DFT results

the reaction cyclo[C(CHCH)CHCHCHCHCH]* → cyclo[C(CHC)CHCHCHCHCH]* + H* on Ru(10-11) was studied in RPBE//rev-vdW-DF2, where its E_TS − E_IS, with the adsorbed reactant as initial state equals 0.47 eV.
SiH3N(CH3)2(ads) → SiH2N(CH3)2(ads) + H(ads) on MoSi2(112) (tetragonal, Si termination, O precoverage 12.1 nm⁻²) (slab area 1.24 × 10⁻¹⁴ cm² per cell) was studied in r2SCAN+rVV10//rev-vdW-DF2 (remark: the same calculation in rev-vdW-DF2 missed its lab check on clean surfaces' barriers; the surface itself rearranges; the layer has a lower arrangement that the search missed; may include a further rebuilding of the surface), where its E_TS − E_IS, with the adsorbed reactant as initial state equals 1.53 eV.
the reaction CF3CHO* → CF3CO* + H* on Ir(111) was studied in optB88-vdW//rev-vdW-DF2 (remark: the same calculation in rev-vdW-DF2 missed its lab check; the saddle is mainly another motion than the bond's breaking), where its E_TS − E_IS, with the adsorbed reactant as initial state equals 0.22 eV and its transition-state energy relative to the gas-phase reactant equals -0.93 eV.
Within RPBE//rev-vdW-DF2, the reaction Mo(cyclo[CCHCHCHCHCH])(C6H6)* → Mo(C6H6)* + cyclo[CCHCHCHCHCH]* on Mo(110) (remark: the barrier may be too low, as DFT didn't follow the whole path; the barrier may be far too high, as the path may not begin at the reactant's lowest pose) is found to have an E_TS − E_IS, with the adsorbed reactant as initial state of 0.38 eV.
C2H6(a) → C2H5(a) + H(a) on the Rh(111) facet was studied in r2SCAN+rVV10//rev-vdW-DF2 (remark: the same calculation in rev-vdW-DF2 missed its lab check; the slab's lower magnetic state isn't used), where its E_TS − E_IS, with the adsorbed reactant as initial state equals 0.54 eV and its transition-state energy relative to the gas-phase reactant equals 0.14 eV.
Within rev-vdW-DF2, splitting of chemisorbed CH3NHCH2CH2N(CH3)CH3 into adsorbed CH3N(CH3)CH2CH2NCH3 and a hydrogen adatom on Si-terminated CoSi2(111) (remark: this method missed its lab check) is found to have an E_TS − E_IS, with the adsorbed reactant as initial state of 0.76 eV and a transition-state energy relative to the gas-phase reactant of -1.01 eV.
Within optB88-vdW//rev-vdW-DF2, the surface reaction CH3CH(CH3)NH_ads → CH3CH(CH3)N_ads + H_ads on NiAl(110), Al/Ni termination (remark: the same calculation in rev-vdW-DF2 missed its lab check) is found to have an E_TS − E_IS, with the adsorbed reactant as initial state of 0.91 eV.
the reaction EtCpH* → (EtCp)* + H* on Al/Ir-terminated IrAl(110) (EtCpH: 1-ethylcyclopentadiene) was studied in r2SCAN+rVV10//rev-vdW-DF2 (remark: the same calculation in rev-vdW-DF2 missed its lab check), where its E_TS − E_IS, with the adsorbed reactant as initial state equals 1.05 eV and its transition-state energy relative to the gas-phase reactant equals -1.40 eV.
the reaction CH3C* → CH2C* + H* on Al-terminated γ-TiAl(110) was studied in r2SCAN+rVV10//rev-vdW-DF2 (remark: the same calculation in rev-vdW-DF2 missed its lab check; the slab's lower magnetic state isn't used), where its E_TS − E_IS, with the adsorbed reactant as initial state equals 0.91 eV.
CHCHC(CHC)CHC(a) → CCHC(CHC)CHC(a) + H(a) on the Ni(111) facet was studied in RPBE//rev-vdW-DF2, where its E_TS − E_IS, with the adsorbed reactant as initial state equals 0.65 eV.
the dissociation of adsorbed RuF4 into adsorbed RuF3 and adsorbed F on the Ru/Si-terminated (110) surface of CsCl-type RuSi was studied in r2SCAN+rVV10//rev-vdW-DF2 (remark: the same calculation in rev-vdW-DF2 missed its lab check; the barrier may be too low, as DFT didn't follow the whole path; the barrier may be far too high, as the path may not begin at the reactant's lowest pose), where its E_TS − E_IS, with the adsorbed reactant as initial state equals 0.40 eV.
splitting of chemisorbed AlH(CH3)I into adsorbed Al(CH3)I and a hydrogen adatom on Al-terminated Al3Ta(110) was studied in optB88-vdW//rev-vdW-DF2 (remark: the same calculation in rev-vdW-DF2 missed its lab check; the top lies below the separated reactants or products), where its E_TS − E_IS, with the adsorbed reactant as initial state equals 0.46 eV and its transition-state energy relative to the gas-phase reactant equals -1.63 eV.